Computed values

WC run on LuScV2O8 (I-4) finished: mixing energy relative to LuVO₄ and ScVO₄ in the I41/a structure = 5.486 meV/atom